Simulation summary

Compound; Space group; System; Theory; Remark; Result
isolated system of one neutral oxygen atom and one neutral chlorine atom; -; lowest electronic state found, head-on collision, by centre-of-mass energy; scalar-relativistic r2SCAN; not checked against measurements; "classical turning point at 1000 eV 0.3364 Å; classical turning point at 3000 eV 0.2048 Å"
Si–Si hydrolysis of Si(SiH₃)F₂-SiH₃ (silicon cluster model, aqueous, NH₃-assisted); -; 3 further explicit waters, etchant at 1 mol/L, associative path; ωB97M-V/C-PCM//B3LYP-D4; "this method missed its lab check; the change with temperature is unreliable"; log10(k_Eyring/s⁻¹) per bond at 80 °C with 1 mol/L etchant 5.4
CH3CHCH2 adsorbed on Ru/Si-terminated CsCl-type RuSi(110); -; -; RPBE//rev-vdW-DF2; the same calculation in rev-vdW-DF2 missed its lab check; "surface binding energy of the adsorbate, Eb (negative if bound) -0.05 eV; formation energy relative to CH₄(g) and H₂(g) 2.99 eV"
2H-tungsten(IV) selenide; -; Cl_Se defect, 2H polytype, at the measured lattice, charge +1, atom: W with 1 Cl at 2.47 Å and 5 Se at 2.51 to 2.53 Å, 2.5 Å from the defect; PBEsol ΔSCF on r2SCAN geometries; such values missed their lab check, which had only other elements; W 4f XPS chemical shift relative to the defect-free host 0.61 eV
(10-11)-oriented hexagonal WAl₅ surface; P6₃22; outer planes as cut: Al/Al/Al/Al at depths of 0.0/0.3/0.7/1.0 Å; optB88-vdW//rev-vdW-DF2; not checked against measurements; surface energy σ (at mid-range chemical potentials) 1.37 J m-2
InGaZnO4; P2/m; Au on Ga's site, with its cations ordered, net spin 1 μB at charge +1 and 0 μB at charge 0; r2SCAN + one-dimensional multiphonon theory with HSE06 coupling; "other routes probably dominate; such values missed their lab check badly, and real capture can be far faster"; "direct multiphonon-emission cross section for conduction-band electron capture at room temperature, q = +1 2e-19 cm²; hole trapping cross-section at room temperature, direct multiphonon mechanism, trap charge 0 before capture 2.5e-20 cm²"
α-cristobalite SiO₂(101) with 4.9 Q3 silanols (single Si-OH) per nm²; -; "reaction O-Hf(C5H5)(NMe2)2* + iPrOH → O-Hf(C5H5)(NMe2)(OiPr)* + HNMe2 (co-reactant's ligand exchange; following O-H* + HfCp(NMe2)3 → O-Hf(C5H5)(NMe2)2* + HNMe2; the grafted Hf is bonded to one O of the surface), 1.63 nm² cell"; transition-state theory on ωB97M-V//r2SCAN+rVV10; "r2SCAN+rVV10 missed its lab check on barriers; a higher saddle may lie on the way; a lower path may exist"; "log10 of the rate coefficient in s⁻¹ for crossing the barrier out of the adsorbed state at 100 °C 2.7; log10 of the rate coefficient in s⁻¹ for crossing the barrier out of the adsorbed state at 200 °C 4.9; log10 of the rate coefficient in s⁻¹ for crossing the barrier out of the adsorbed state at 300 °C 6.3; log10 of the rate coefficient in s⁻¹ for crossing the barrier out of the adsorbed state at 400 °C 7.3"
third transition state in the aqueous cleavage of the W-O bond of WO2(OH)-OWO2OH (a cluster model of WO3) by H2O2 (keeping its O-O bond); -; "3 further explicit waters, etchant at 1 mol/L, a path on which the metal first binds the new group; at this point: W-O breaks"; ωB97M-V/SMD//B3LYP-D4; -; "IAO-derived charge of the tungsten center 2.11 e; IAO atomic charge on the departing O atom -0.81 e"
5-coordinated surface site of ScF₃ (100); -; reaction Sc* + 3 F* + 2 Ga(NMe2)3(g) → Sc vacancy + ScF(NMe2)2(g) + 2 GaF(NMe2)2(g) at a top Sc atom (originally bonded to 5 F), 1.62 nm² cell; r2SCAN+rVV10; "this method missed its lab check on which materials etch; the vacancy's form may be peculiar to r2SCAN+rVV10"; net reaction energy per atom removed 6.55 eV
bare Ru(0001) slab; -; "Cl atom (bonded to 3 Ru of the surface; one of 2 alike) of the adsorbed product of the step SiH2Cl* → SiH2* + Cl* (earlier: SiH2Cl2 dissociates at its bond to Cl), coverage 0.99 per nm²"; r2SCAN ΔSCF on r2SCAN+rVV10 geometries; "its lab check passed, but had no case like this; two H had left the Si atom beforehand, which the equation doesn't show; the product may have lower forms"; binding energy Eb of the chlorine 2p3/2 level with respect to the Fermi energy after calibration to one experimental line 198.73 eV
first transition state in the aqueous cleavage of the Si-C bond of Si(CH2SiH3)2F-CH2SiH3 (a cluster model of SiC or SiCO) by OH⁻; -; "3 further explicit waters, etchant at 1 mol/L, associative path; at this point: Si-O forms"; ωB97M-V/SMD//B3LYP-D4; -; "WBI of the Si–C bond to the leaving group 0.82; IAO-derived charge of the silicon center 1.61 e; IAO atomic charge on the departing C atom -1.09 e; WBI(Si–O, forming) 0.09"
isolated system of one neutral sodium atom and one neutral xenon atom; -; lowest electronic state found, classical scattering by the repulsive part of the potential, by centre-of-mass energy; scalar-relativistic CCSD(T); "not checked against measurements; the basis may hold a barely bound electron too tightly"; momentum transfer cross-section σmt at a collision energy of 3000 eV 0.526 Å²
amorphous TiO₂ surface bearing 4.1 OH groups per nm²; -; "reaction [C6H5N]H* + Ti(NMe2)4 → [C6H5N]Ti(NMe2)3* + HNMe2 (Ti(NMe2)4 = tetrakis(dimethylamido)titanium) at a full inhibitor layer of aniline (bound by aniline + OH* → C6H6N* + H2O; 2.7 per nm²), 1.46 nm² cell"; rev-vdW-DF2//r2SCAN+rVV10; "not checked against measurements; one patch of a glass that a learned potential made"; "transition-state level, with the zero of energy at the separated reactants 0.09 eV; ETS − EIS, with the adsorbed state as initial state (IS) 1.12 eV; energy of the adsorbed products relative to the separated reactants -1.17 eV; ΔEr for non-interacting reactants going to non-interacting products -0.76 eV"
Si2CN4; Aea2; P on C's site; HSE; this method missed its lab check on levels; "ZPL position for electron capture by a center of charge 0 3.58 eV; E_rel (e⁻ capture at q = 0) 0.87 eV; mean phonon energy ħω for electron capture at q = 0 96 meV; lower-bound Huang-Rhys factor for capture of an electron by the defect with charge 0 9.0; classical nonradiative multiphonon (NMP) barrier for electron capture in charge state 0 2.11 eV; emission peak energy for radiative electron capture in charge state 0 2.71 eV"
gas-phase dissociative ionization e⁻ + Ru(OMe)2 → Ru(OMe) + OCH3⁺ (rearranged) + 2 e⁻; -; -; ωB97M-V//ωB97X-D3(BJ); not checked against measurements; minimum energy thermochemically required for the reaction at 0 K 10.48 eV
pre-reaction adduct in the vapor-phase ligand substitution HfI₄ + SiH₃N(CH₃)₂ → Hf(N(CH₃)₂)I3 + SiH₃I; -; singlet; ωB97M-V//ωB97X-D3(BJ); not checked against measurements; H − H(separated reactants) at 298 K -63.1 kJ/mol
(11-24)[1-100] STGB in hcp Ti; -; -; RPBE; "not checked against measurements; the work of separation may be too high; may not be converged; may depend on the cell's size; the boundary is a wide layer"; interfacial work of separation 3.37 J m-2
bare W(110); -; "bis(ethylbenzene)molybdenum adsorbed on a full inhibitor layer of trimethoxy(propyl)silane (bound by Si(nPr)(OMe)3 → SiC5H13O2* + CH2O* + ½ H2; 2.0 per nm²), 1.48 nm² cell"; transition-state theory on optB88-vdW//r2SCAN+rVV10; "not checked against measurements; the reference layer relaxed to a lower form; with estimated vibrations"; "Arrhenius activation energy of molecular desorption at 250 °C 0.97 eV; log10 of the first-order rate constant for molecular desorption in s⁻¹ at 150 °C 6.9; log10 of the first-order rate constant for molecular desorption in s⁻¹ at 250 °C 9.1; log10 of the first-order rate constant for molecular desorption in s⁻¹ at 350 °C 10.6"
zinc-blende ZnS(110), with one H2S for each top Zn, a third of them split into SH and H; -; "surface S atom (bonded to Zn, and to Mo of the adsorbate; accepting 2 H bonds from S; 0.2 Å below the adsorbate-free surface's top heavy atom) beside the adsorbed product of the step S-H* + MoO2Cl2 → S-MoO2Cl* + HCl, coverage 0.82 per nm²"; PBEsol ΔSCF on r2SCAN+rVV10 geometries; "its lab check passed, but had no case like this; the surface is metastable, as it has a lower form; the product may have lower forms"; "S 2p3/2 XPS binding energy referred to the vacuum level of the surface before adsorption and calibrated to a single measured peak 166.74 eV; S 2p3/2 BE shift from the substrate signal 0.27 eV"
CF3COOH adsorbed on TiN(111), with a full layer of O in the places of the next N, and H on one O in three; -; coverage 1.08 per nm², intact; r2SCAN+rVV10; an idealized termination; "d_min(H···O) of O-H···O hydrogen bonds, adsorbate H to acceptor 1.51 Å; largest change in O-H bond length on adsorption 0.064 Å; largest change in C-O bond length on adsorption -0.029 Å; largest change in C-F bond length on adsorption 0.013 Å"
β-trisilicon tetranitride; P6₃/m; Feᵢ defect, in the lowest form on its migration path; GGA-PBEsol; not checked against measurements; "relaxation volume at charge +1, Fermi level at the top of the valence band 1.3 Å3; relaxation volume at charge +1, Fermi level at the bottom of the conduction band 3.4 Å3"
Cu₂O(100) with 5.6×10¹⁴ cm⁻² bridging OH (copper native oxide model); -; trimethoxy(propyl)silane adsorbed, 1.43 nm² cell, gas at 10 Pa; transition-state theory on rev-vdW-DF2//r2SCAN+rVV10; not checked against measurements; log10(θ) at adsorption-desorption equilibrium for the intact molecule, 250 °C, reactions ignored -7.3
initially bare MgO(100), after replacing 0.7 O per nm² by 2 F each; -; 1.41 nm² cell; r2SCAN+rVV10; -; back-bond scission count per cell 0.0
wurtzite AlN; P63mc; interstitial Al, in its lowest form at each charge; HSE; not checked against measurements; "transition level ε(1+/3+) measured from the VBM 3.66 eV; pressure coefficient of ε(+3/+1) − EV 25 meV/GPa; rate of change with pressure of EC − ET for the (+3/+1) level 18 meV/GPa"